DFT results

Calculations on tetragonal ordered Pt2Ge0.5Si0.5 (space group P4/mmm, tetragonal) with r²SCAN yield a CIELAB lightness L* of 82, a CIELAB a* (+ red, − green) of 0.00, a CIE 1976 b* coordinate of 7 and a CIE 1976 a,b chroma of 7.
Calculations on Sc4GaN2S (space group P-6m2) with r²SCAN yield a CIELAB lightness L* of 69, a CIELAB a* (+ red, − green) of -4, a CIE 1976 b* coordinate of 3 and a CIE 1976 a,b chroma of 5.
Calculations on tetragonal dysprosium disulfide (DyS2) (space group P4/nmm, tetragonal) with r²SCAN yield a CIELAB lightness L* of 72, a CIELAB a* (+ red, − green) of 7, a CIE 1976 b* coordinate of 45 and a CIE 1976 a,b chroma of 45.
With r²SCAN, we obtain for tetragonal Ag3Zr2 (space group P4/nmm, tetragonal) a CIELAB lightness L* of 78, a CIELAB a* (+ red, − green) of 1, a CIE 1976 b* coordinate of -2 and a CIE 1976 a,b chroma of 2.
With r²SCAN, we obtain for Ni8Ga2Si (space group C2/m) a CIELAB lightness L* of 81, a CIELAB a* (+ red, − green) of 0.00, a CIE 1976 b* coordinate of 8 and a CIE 1976 a,b chroma of 8.
With r²SCAN, we obtain for monoclinic Ag2Si4Y3 (space group C2/m, monoclinic) a CIELAB lightness L* of 75, a CIELAB a* (+ red, − green) of -1, a CIE 1976 b* coordinate of 3 and a CIE 1976 a,b chroma of 3.
Calculations on orthorhombic PdPt3Ti2 (space group Cmmm, orthorhombic) with r²SCAN yield a CIELAB lightness L* of 80, a CIELAB a* (+ red, − green) of -1, a CIE 1976 b* coordinate of 0.00 and a CIE 1976 a,b chroma of 1.
Calculations on IrNb3S8 (space group C2/m) with r2SCAN+rVV10 yield a CIELAB lightness L* of 64, a CIELAB a* (+ red, − green) of -3, a CIE 1976 b* coordinate of 7 and a CIE 1976 a,b chroma of 7.
With r²SCAN, we obtain for orthorhombic B4Ca2Ir2Ru3 (space group Fmmm, orthorhombic) a CIELAB lightness L* of 69, a CIELAB a* (+ red, − green) of 7, a CIE 1976 b* coordinate of 3 and a CIE 1976 a,b chroma of 8.
With r²SCAN, we obtain for monoclinic Ag8Au2Sn (space group C2/m, monoclinic) a CIELAB lightness L* of 91, a CIELAB a* (+ red, − green) of -2, a CIE 1976 b* coordinate of 10 and a CIE 1976 a,b chroma of 11.
Calculations on rhombohedral Ag2La3Ni7 (space group R-3m, rhombohedral) with r²SCAN yield a CIELAB lightness L* of 79, a CIELAB a* (+ red, − green) of 1, a CIE 1976 b* coordinate of 2 and a CIE 1976 a,b chroma of 2.
Calculations on Ce2Ir2Pb (space group P4/mbm) with r²SCAN yield a CIELAB lightness L* of 81, a CIELAB a* (+ red, − green) of 3, a CIE 1976 b* coordinate of 1 and a CIE 1976 a,b chroma of 3.